Task: estimate the r²SCAN result for a tellurium-for-oxygen substitution in sapphire (Al2O3) (net spin 1 μB at charge +3 and 0 μB at charge +2, in a metastable form at charge +3) (remark: one charge is never the lowest (negative U); such values missed their lab check).
Answer: PL band width W(0 K) for electron capture by the +3 state 0.68 eV

Task: estimate the HSE result for an aluminum-on-nitrogen antisite in 2H-AlN (net spin 1 μB at charge -1 and 0 μB at charge -2) (remark: such values missed their lab check).
Answer: emission FWHM at 0 K for hole capture in charge state -2 0.48 eV

Q: What does r²SCAN give for a carbon-for-oxygen substitution adjacent to a lanthanum-for-hafnium substitution in baddeleyite-type HfO2 (on the O site with 3 Hf neighbours at a mean 2.08 Å, net spin 1 μB at charge +2 and 2 μB at charge +1, in a metastable form at charge +1) (remark: it has rearranged away from the named sites; one charge is never the lowest (negative U); a lower electronic state was found; the host also self-traps holes; such values missed their lab check)?
A: The emission FWHM at 0 K for hole capture in charge state +1 is 0.49 eV.

Q: What does r²SCAN give for an arsenic-for-silicon substitution adjacent to a chlorine-for-carbon substitution in 4H-CSi (P63mc, No. 186) (on the hexagonal site of Si and the quasi-cubic site of C, net spin 1 μB at charge +3 and 0 μB at charge +2) (remark: the pair isn't bound at some charges; such values missed their lab check)?
A: The PL band width W(0 K) for electron capture by the +3 state is 0.32 eV.

Task: estimate the HSE result for a missing boron atom in c-BN (net spin 2 μB at charge +1 and 3 μB at charge 0, in a metastable form at charge +1) (remark: may be a broken-symmetry spin state; such values missed their lab check).
Answer: PL band width W(0 K) for electron capture by the +1 state 0.47 eV

Task: estimate the r²SCAN result for a carbon-for-silicon substitution adjacent to a missing oxygen atom in α-quartz O2Si (P3221, No. 154) (net spin 0 μB at charge 0 and 1 μB at charge -1, in a metastable form at charge 0) (remark: it has rearranged away from the named sites; such values missed their lab check).
Answer: emission FWHM at 0 K for hole capture in charge state -1 0.66 eV

Task: estimate the DD-r2SCAN result for Hf on Ga's site next to a vacancy of Ga in β-Ga2O3 (C2/m) (on the Ga site with 4 O neighbours at a mean 1.84 Å and the Ga site with 4 O neighbours at a mean 1.84 Å, net spin 1 μB at charge -1 and 0 μB at charge -2, in a metastable form at charge -1) (remark: it has rearranged away from the named sites; one charge is never the lowest (negative U); the host also self-traps holes; such values missed their lab check).
Answer: emission FWHM at 0 K for hole capture in charge state -2 0.56 eV

Q: What does HISS give for a technetium-for-silicon substitution in β-N4Si3 (net spin 1 μB at charge +2 and 2 μB at charge +1) (remark: such values missed their lab check)?
A: The PL band width W(0 K) for electron capture by the +2 state is 0.55 eV.

Q: What does HSE give for P on N's site next to interstitial F in wurtzite GaN (P63mc) (net spin 0 μB at charge +3 and 1 μB at charge +2, in a metastable form at charge +3) (remark: it has rearranged away from the named sites; one charge is never the lowest (negative U); such values missed their lab check)?
A: The PL band width W(0 K) for electron capture by the +3 state is 0.39 eV.

Task: estimate the HISS result for an arsenic-on-boron antisite in cubic AsB (F-43m, No. 216) (net spin 1 μB at charge +1 and 0 μB at charge 0) (remark: such values missed their lab check).
Answer: PL band width W(0 K) for electron capture by the +1 state 0.10 eV and emission FWHM at 0 K for hole capture in charge state 0 0.11 eV

Q: What does r²SCAN give for gallium on a lattice site adjacent to indium on a lattice site in diamond cubic Si (net spin 1 μB at charge -1 and 0 μB at charge -2) (remark: the pair isn't bound at some charges; one charge would lose its carrier to a band; such values missed their lab check)?
A: The emission FWHM at 0 K for hole capture in charge state -2 is 0.13 eV.

Task: estimate the DD-r2SCAN result for chlorine on a lattice site in diamond (C) (net spin 3 μB at charge 0 and 2 μB at charge -1) (remark: the spin is unsure; such values missed their lab check).
Answer: PL band width W(0 K) for electron capture by the 0 state 0.36 eV and emission FWHM at 0 K for hole capture in charge state -1 0.37 eV